Simulation summary

With CCSD(T)//ωB97X-D3(BJ), we obtain for the gas-phase EI fragmentation NbOF + e⁻ → [NbO]⁺ + F + 2e⁻ (remark: not checked against measurements; some of this molecule's thresholds have a large triples correction) a thermochemical threshold at 0 K of 12.96 eV. Calculations on adsorbed AlH2Br on Al-terminated Al3Ta(110) with rev-vdW-DF2 (remark: this method missed its lab check on binding energies) yield a harmonic ΔG_ads at 200 °C, 10 Pa of -0.83 eV, a harmonic ΔG_ads at 300 °C, 10 Pa of -0.57 eV and a harmonic ΔG_ads at 400 °C, 10 Pa of -0.30 eV. Calculations on free-standing hexagonal BN monolayer with one B atom replaced by W with rev-vdW-DF2 (remark: depends on the cell's size; a lower bound, as the guest's own compounds aren't counted; not checked against measurements) yield an E^f(q = 0) at the B-rich limit, W chemical potential set by bulk bcc W of 7.97 eV and an E^f(q = 0) at the N-rich limit, W chemical potential set by bulk bcc W of 5.42 eV. With DD-r2SCAN, we obtain for a vacancy of Zn in zinc-blende ZnS (F-43m) (in its lowest form at each charge) (remark: not checked against measurements) a relaxation volume for q = -2, EF at the VBM of -8.1 Å^3, a V_rel (q = -2, EF = CBM) of -27.9 Å^3, a gradient of formation energy against tensile biaxial strain, (001) plane, charge -2, p-type limit (EF at VBM) of 33 meV/% and a strain coefficient of the formation energy for uniaxial stress along [110], tension positive, charge state q = -2, EF = VBM of 17 meV/%. Calculations on atomic Cl adsorbed on bare TiN(111), ending in Ti (coverage 1.08 per nm²) with RPBE (remark: the same calculation in r2SCAN+rVV10 missed its lab check; the slab's magnetism is unchecked) yield an E_slab+ads − E_slab − E_ads,free of -4.75 eV and an energy of adsorption from half an isolated Cl2 molecule of -3.46 eV. Calculations on the gas-phase dissociative ionization e⁻ + Al(SiMe3)Cl2 → AlCl2⁺ + SiMe3 + 2 e⁻ with r2SCAN-D4//ωB97X-D3(BJ) (remark: not checked against measurements) yield a thermochemical threshold at 0 K of 10.80 eV. Calculations on a substitutional Nb atom (NbSi) in diamond cubic Si (Fd-3m) (defect charge +1, Nb in a relaxed off-site position, scattering by free carriers excluded, 1e20 defects per cm³) with HSE06 (partly with r2SCAN force constants) + T-matrix and Boltzmann transport (remark: the same calculation in r2SCAN missed its lab check on dopants that give free carriers; from a small supercell, whose images affect the defect strongly) yield an average defect scattering rate of 1 THz phonons from mass contrast alone of 0.16 ns⁻¹, an average defect scattering rate of 1.5 THz phonons from mass contrast alone of 0.99 ns⁻¹, an average defect scattering rate of 2 THz phonons from mass contrast alone of 4.7 ns⁻¹, an average defect scattering rate of 3 THz phonons from mass contrast alone of 130 ns⁻¹, an average defect scattering rate of 4 THz phonons from mass contrast alone of 93 ns⁻¹ and an average defect scattering rate of 6 THz phonons from mass contrast alone of 51 ns⁻¹. Calculations on a Zn atom (bonded to 3 O at 1.85 to 1.91 Å) in low-density a-InGaZnO4 model with ρ = 5.24 g·cm⁻³ (pristine, quenched model 1) with LAK on r2SCAN geometries (remark: such values missed their lab check; a learned potential made the glass) yield a QCC C_Q for Zn-67 of 53.5 MHz. With DD-PBE0 on HSE06 geometries, we obtain for a Ta interstitial (Ta(i)) in 4H-SiC (4H polytype, charge 0, spin 1/2, about C3v symmetry, nucleus: Si with 4 C at 1.86 to 1.88 Å, 4.98 Å from the atom with the most spin, mean of 3 alike) (remark: the isotropic part lacks core polarization) a ²⁹Si isotropic hyperfine coupling constant of -10.2 MHz and an A_dip(²⁹Si) (A∥ = A_iso + 2A_dip) of -0.45 MHz. Calculations on the O2 interstitial in amorphous In-Zn oxide with a cation ratio of In:Zn = 1:2 (at a site beside a void where it rests at charge 0 as a triplet O2 molecule, with O bonded to In at 2.38 Å, and O bonded to In at 2.57 Å) with r2SCAN meta-GGA (remark: a learned potential made the glass; not checked against measurements, and a related check on crystals missed; one site in one model; in a larger cell the conduction band may take its electrons) yield a (−2/0) charge transition level below the CBM of 0.20 eV and a (−2/−1) charge transition level below the CBM of -0.23 eV. With detailed balance with unit sticking on rev-vdW-DF2, we obtain for NO adsorbed on W(110) (remark: this method missed its lab check on binding energies; some starts fell apart, so it may be short-lived) a log10 of the rate constant for desorption in s⁻¹ at 200 °C of -22.8, a log10 of the rate constant for desorption in s⁻¹ at 300 °C of -15.9 and a log10 of the rate constant for desorption in s⁻¹ at 400 °C of -11.0. Calculations on the reaction O-H* + HfCp(NMe2)3 → O-Hf(C5H5)(NMe2)2* + HNMe2 (HfCp(NMe2)3 = (cyclopentadienyl)tris(dimethylamido)hafnium) at a full inhibitor layer of trimethoxy(phenyl)silane (bound by SiPh(OMe)3 + H* → SiC8H11O2* + CH4O; 2.1 per nm²) on a-SiO2 slab with 4.1 surface OH per nm² (10 Pa gas pressure, 1.45 nm² cell) with transition-state theory on optB88-vdW//r2SCAN+rVV10 (remark: not checked against measurements; an unconfirmed saddle; one patch of a glass that a learned potential made; the slab has a lower form; with estimated vibrations) yield a lg(r_net / s⁻¹) per site, competing pathways excluded, T = 150 °C of -8.5, a lg(r_net / s⁻¹) per site, competing pathways excluded, T = 250 °C of -8.1 and a lg(r_net / s⁻¹) per site, competing pathways excluded, T = 350 °C of -7.9.